Zn2SSe (P-4m2), +2% biaxial strain in the (001) plane | PBE (remark: without LO-TO splitting) | highest Γ-point phonon frequency: 261 cm^-1
Se3Cl2 (P21/c) | r2SCAN+D3(BJ) (remark: doubtful) | hole effective mass mh* harmonically averaged over directions: 1.243 m0